Simulation summary

Within transition-state theory on rev-vdW-DF2//r2SCAN+rVV10, the reaction O-H* + (O)2Zr(C5H5)(NMe2)* → (O)3Zr(C5H5)* + HNMe2 (later ligand exchange; following O-H* + ZrCp(NMe2)3 → O-Zr(C5H5)(NMe2)2* + HNMe2 and then O-H* + O-Zr(C5H5)(NMe2)2* → (O)2Zr(C5H5)(NMe2)* + HNMe2; the grafted Zr is bonded to three O of the surface) on hydroxylated α-Al2O3(0001) with 15.3 bridging OH per nm² (1.37 nm² surface cell) (remark: r2SCAN+rVV10 missed its lab check on barriers; a higher saddle may lie on the way; the products lie above the transition state; the proton has already passed before the step; the saddle may be that of another motion; the starting fragment isn't quite the equation's) is found to have a log10 of the rate constant of crossing the barrier in s⁻¹ (100 °C) of 4.1, a log10 of the rate constant of crossing the barrier in s⁻¹ (200 °C) of 6.2, a log10 of the rate constant of crossing the barrier in s⁻¹ (300 °C) of 7.6 and a log10 of the rate constant of crossing the barrier in s⁻¹ (400 °C) of 8.5.
Within DFT (PBEsol), Cl diffusion along the coincidence interface of Mo(110) with Si-terminated 3C-SiC(111) (6:5 coincidence cell, rotation angle 19.5°, SiC strained by 2.3% and 0.2%) (remark: the same calculation in r2SCAN missed its lab check; an idealized interface) is found to have an energy of the substitutional Cl above the most stable state of Cl there of 0.00 eV, an energy of the pair of substitutional Cl and a vacancy on Mo sites above the most stable state of Cl there of 0.66 eV and an energy of the Cl interstitial or interstitialcy above the most stable state of Cl there of 0.79 eV.
Ta [Im-3m] (tensile loading in the [111] direction, uniaxial stress state) was studied in DFT (PBEsol) (remark: past the first instability in r2SCAN), where its true tensile stress (at 20% tensile strain) equals 22.4 GPa.
The reaction Ti-O + NH3 → Ti-NH2 + H-O of one molecule with one Ti-O bond in a-SrTiO3 (one representative 1.78 Å bond forming angles of 99°, 108° and 133° at O, with 4 O ligands on the attacked Ti and 1 Ti and 3 Sr on the leaving O) was studied in r2SCAN on r2SCAN+rVV10 geometries (remark: not checked against measurements; a learned potential made the glass; other bonds change too; the search is unsure in glasses with a metal), where its energy of the molecule beside the bond before it reacts (relative to the free gas and the empty glass) equals 0.54 eV.
The etch step *RuCl + *Cl → RuCl2(g) (the Ru is an adatom, and takes Cl from the terrace) on Ru(10-10) with 1.1×10¹⁴ Cl/cm² on its terrace (surface unit cell of 0.92 nm²) was studied in rev-vdW-DF2//r2SCAN+rVV10 (remark: not checked against measurements; its electronic state is in doubt; r2SCAN+rVV10's magnetism here may be an artefact), where its reaction energy (to the adsorbed products, before desorption) equals 0.33 eV and its reaction energy (to the adsorbed product in its lowest form found) equals -0.02 eV.
The band of the O-H stretch of hydrogen-bonded OH bonded to Si (one mode per cell) at the reacting site after the step O-SiMe3* + HfCl4 → O-HfCl3* + SiMe3Cl (earlier: SiMe3(NMe2) binds at O-H and loses NMe2 as HNMe2) on hydroxylated (101) face of α-cristobalite SiO2 with 4.9 OH nm⁻² present as single silanols (1.6 nm² supercell) was studied in rev-vdW-DF2 (remark: not checked against measurements; the product may have lower forms), where its infrared intensity (per cell, field normal to the surface) equals 120 km/mol.
Within DFT (r2SCAN), a Zn atom (bonded to 4 O; 3.96 Å from the defect) at interstitial H (charge -1; as H on metal; nearest metals In at 1.8 Å, Zn at 2.2 Å, In at 2.8 Å, In at 3.2 Å and In at 3.2 Å) in amorphous indium gallium zinc oxide with an atomic ratio of In:Ga:Zn = 10:1:1 (remark: such values missed their lab check; a learned potential made the glass; usually not the lowest form at this charge; includes a lasting rearrangement of the glass) is found to have a quadrupole coupling C_Q of ⁶⁷Zn of 14.6 MHz and a field-gradient asymmetry η of 0.82.
The (H(i)–V(Te)) defect complex in zinc telluride ZnTe (charge +1, C2v symmetry, local vibrational mode: the 2nd highest of 4 found about its light atoms, a bend or wag of H across its bonds to Zn and Zn) was studied in DFT (r2SCAN), where its share of the mode's kinetic energy (on the defect's H) equals 0.99 and its angle of the motion from a ⟨100⟩ direction (for the defect's H) equals 0 degrees.
interstitial O near the interface of amorphous Al2O3 on amorphous InGaZnO4 (4.1 Å into the amorphous InGaZnO4 from interface 2, bonded to 1 Ga + 1 O + 1 Zn at charge 0, bonded to 1 Al + 2 In + 1 Zn at charge -2) was studied in hybrid DFT (HSE06) (remark: one site in one model; a metastable level; not converged with the cell's size; its depth differs with its charge; this method missed its lab check; includes rebonding), where its mass-weighted displacement ΔQ between the charge states (0/-1) equals 22.3 amu^½ Å.
Within LAK on r2SCAN geometries, an In atom (with a share of the trapped electrons; neighbours O at 2.12, 2.24, 2.25, 2.34 and 2.36 Å; nearest metal In at 2.87 Å; 3.97 Å from the defect) at interstitial H (charge -1; as a hydroxyl; nearest metals Ga at 2.3 Å, Zn at 2.6 Å, In at 2.7 Å, Ga at 2.7 Å and Ga at 3.0 Å) in amorphous indium gallium zinc oxide with an atomic ratio of In:Ga:Zn = 3:2:1 (remark: such values missed their lab check, which had only other elements; a learned potential made the glass; it may ionize in a larger cell; metals trap two of the electrons, and in HSE06 such forms are almost never as stable as charge +1) is found to have a quadrupole coupling C_Q of ¹¹⁵In of -281 MHz and a field-gradient asymmetry η of 0.47.
Within DFT (r2SCAN), the (Sn(In)–P(In)) defect complex in indium phosphide InP (charge +1, Cs symmetry, local vibrational mode: the 5th highest of 11, mostly of atoms other than the defect's P, in a phonon gap) (remark: its lab check passed, but had no case like this) is found to have a harmonic wavenumber of 278 cm-1.
Within PBEsol on r2SCAN+rVV10 geometries, a freestanding rutile-type TiO2 (P42/mnm) nanosheet with (110) faces and a thickness of 6 cation layers (unpassivated slab, 2×1 in-plane supercell, 1 La in place of Ti and 1 H interstitial per 38 Å², dopants in the outermost cation plane) (remark: the same calculation in r2SCAN+rVV10 missed its lab check) is found to have a segregation energy from the film's middle (negative if favorable) of -1.518 eV per La.
Within r2SCAN+rVV10//rev-vdW-DF2, CHCHC(CC)CC(ads) on RuAl(110) with Al/Ru termination (remark: the same calculation in rev-vdW-DF2 missed its lab check; the slab's lower magnetic state isn't used) is found to have a formation energy (against CH4(g) and H2(g)) of 10.27 eV.
An S atom (bonded to 2 H, and to Hf of the surface; donating 2 H bonds to O) of intact adsorbed H2S on hydroxylated monoclinic HfO2(001) surface (7.6 bridging OH/nm²) (surface coverage 0.95 nm⁻²) was studied in r2SCAN on r2SCAN+rVV10 geometries, where its Bader charge of S (ground state) equals -0.12 e, its Bader charge of S (with the core hole, counting its charge) equals -0.13 e and its adsorbate's gain of Bader electrons with the core hole (which overstates the charge transfer) equals 0.23.
Within LAK on r2SCAN geometries, a Zn atom (bonded to 4 O at 1.87 to 2.16 Å) in amorphous Ga-Zn oxide (Ga:Zn = 1:2) (defect-free, quenched sample 4) (remark: such values missed their lab check; a learned potential made the glass) is found to have a quadrupole coupling C_Q of ⁶⁷Zn of 29.2 MHz.
the aqueous cleavage of the Si-N bond of Si(OH)3-NHSi(OH)3 (a cluster model of silicon nitride) by HF with HCl (3 further explicit waters, etchant at 1 mol/L, its parts already together, associative path) was studied in ωB97M-V/C-PCM//B3LYP-D4 (remark: this method missed its lab check; ωB97M-V's Si-N barriers are far below those from measured etch rates), where its Gibbs energy barrier at 25 °C (largest rise from the reactants or any minimum reached first) equals 6.8 kJ/mol and its log10 of the Eyring rate per bond in s⁻¹ (25 °C, 1 mol/L of preassociated etchant) equals 11.6.
an interstitial O2 molecule in amorphous In-Ga-Zn oxide (In:Ga:Zn = 2:1:2) (at a site beside a void where it rests at charge 0 as a triplet O2 molecule, with O bonded to no metal, and O bonded to no metal) was studied in hybrid DFT (HSE06) (remark: a learned potential made the glass; not checked against measurements, and a related check on crystals missed; one site in one model), where its transition level below conduction band (-1/-2) equals 1.03 eV.
Within LC-ωPBE-D3(BJ)/SMD//B3LYP-D4, the Zn-Se bond-breaking step in wet etching of ZnSe (modeled by the Zn(OH)(H2O)2-SeH cluster) by liquid water (hydrolysis pathway, in pure water, 3 extra water molecules treated explicitly) (remark: this method missed its lab check; the change with temperature is unreliable; the metal has fewer neighbors than in many solids, so may react far more easily than its film; the metal may hold too few waters; ωB97M-V's barriers on metals are below measured ones) is found to have a log10 of the Eyring rate per bond in s⁻¹ (80 °C, in pure water) of 4.7 and a log10 of the Eyring rate per bond in s⁻¹ (160 °C, in pure water) of 4.5.
the AlN(0001) surface precovered with 3/4 ML OH and 1/4 ML H2O atop Al, with 2.0 HF per nm² then adsorbed (surface unit cell of 1.00 nm²) was studied in r2SCAN+rVV10 (remark: a rebuilt layer, which a real surface needn't reach; the polar slab has an unscreened field; the starting surface has a lower form), where its mean Bader charge before the modification (surface Al bonded to 1 F of the added atoms) equals 2.52 e, its mean Bader charge after the modification (surface Al bonded to 1 F of the added atoms) equals 2.53 e, its mean length of the intact back bonds to N before the modification (surface Al bonded to 1 F of the added atoms) equals 1.874 Å and its mean length of the intact back bonds to N after the modification (surface Al bonded to 1 F of the added atoms) equals 1.888 Å.
Within PBEsol on r2SCAN+rVV10 geometries, a shorted capacitor of polar (Pca21) Hf0.5Zr0.5O2 (001) between Mo(110) electrodes (8 cation planes thick, ordered alloy, bcc Mo strained to fit the film, abrupt single-domain model, polarization counted from cubic fluorite, with Sr in place of all the outermost cations and 1 O removed for each outermost cation at its top interface, at the top electrode) (remark: the same calculation in r2SCAN+rVV10 missed its lab check; includes any change in the interface's bonding) is found to have a change in the electron barrier on polarization switching (pointing away from the electrode minus toward it) of -0.35 eV.
Within PBEsol on HSE06 geometries, the point defect V(B) in h-BN (at the measured lattice, charge 0, spin 1/2, about C2v symmetry, nucleus: B with 3 N at 1.44 to 1.45 Å, 3.72 Å from the atom with the most spin, mean of 2 alike) (remark: may be spin-contaminated) is found to have an isotropic ¹¹B hyperfine coupling a of 7.56 MHz, an axial ¹¹B hyperfine coupling b (A∥ = a + 2b) of 1.37 MHz, a quadrupole coupling eQVzz/h of ¹¹B of 3.41 MHz and a net spin on the atom (in its Voronoi cell) of 0.007 electrons.
Within r2SCAN+rVV10, the antipolar Pbca phase of ZrO2 with Be substituted on 3.12% of the cation sites and 1.56% of the O sites vacant for charge compensation (lattice-matched to the polar phase's (111) plane under 0% biaxial strain, own minimum-energy orientation, cation disorder from a single Zr31BeO63 SQS) is found to have a mean Bader charge of Be of 1.76 e, a mean Bader charge of Zr of 2.69 e and a mean Bader charge of O of -1.35 e.
a single Ti adatom on θ-TaN(0001), with a full layer of NH in the places of the next N was studied in transition-state theory on r2SCAN+rVV10 with rev-vdW-DF2's prefactor (remark: this method missed its lab check on barriers; it has partly or wholly broken a bond of the surface; the program warned about an electronic state; the slab's magnetism may be an artefact; an idealized termination), where its rate per path of hopping in the easiest direction (25 °C) equals 2.3e-17 s⁻¹, its rate per path of hopping in the easiest direction (100 °C) equals 2.1e-11 s⁻¹, its rate per path of hopping in the easiest direction (250 °C) equals 0.00012 s⁻¹ and its rate per path of hopping in the easiest direction (400 °C) equals 0.71 s⁻¹.
the reaction Ir(hfac)(CO)2* → Ir(hfac)(CO)* + CO* on Ir(111) precovered with 5.6 CO per nm² (1.61 nm² cell, hfac: hexafluoroacetylacetonate) was studied in RPBE//rev-vdW-DF2, where its energy of the transition state relative to the gas-phase reactant equals 2.67 eV and its energy of the transition state less that on the clean surface, both relative to the gas equals 2.51 eV.